reduced-density amorphous InGaZnO4 (ρ = 5.53 g cm⁻³), O atom (bonded to 1 In, 2 Ga and 1 Zn; 3.46 Å from the defect) at an O vacancy holding two H (charge +2; as one H on metal and a hydroxyl; the missing O was bonded to 1 In and 2 Ga; nearest metals Ga at 1.7 Å, In at 2.2 Å, Ga at 2.5 Å, Zn at 3.0 Å and Ga at 3.5 Å); r2SCAN (remark: such values missed their lab check; a learned potential made the glass); ¹⁷O quadrupolar coupling constant C_Q 2.27 MHz; asymmetry parameter of the nuclear quadrupole interaction 0.33
Ge(SiH3)(g) dissociating to Ge(g) and SiH3(g); ωB97M-V//ωB97X-D3(BJ) (remark: not checked against measurements; an atom's spin-orbit lowering may be too small); BDE at 0 K 2.36 eV
bare RuAl(110) following oxygen adsorption, 16.0 × 10¹⁴ cm⁻² O added, removal of one surface atom as AlO(g), in-plane supercell area: 1.00 nm2; RPBE//r²SCAN+rVV10 (remark: not checked against measurements; a rebuilt layer, which a real surface needn't reach; an upper bound; r2SCAN+rVV10's magnetism here may be an artefact); lowest-energy removal cost among the sites examined, any ligands taken off the surface 6.12 eV
sublimation In2(C7H10F6NO2)2(Me)4(s) → In2(C7H10F6NO2)2(Me)4(g) (C7H10F6NO2 has SMILES COCCNCC([O-])(C(F)(F)F)C(F)(F)F), molecular solid, P21/c, 2 f.u. per primitive cell; rev-vdW-DF2 (remark: this method missed its lab check on differences between like compounds; this functional's sublimation energies depend on the pseudopotentials); energy of sublimation in the static-lattice approximation 167.6 kJ mol⁻¹; ΔH_sub(298 K) 160.9 kJ mol⁻¹; negative of the intermolecular lattice energy 175.1 kJ mol⁻¹; energy change upon gas-phase geometry optimization of a molecule extracted from the crystal -7.5 kJ mol⁻¹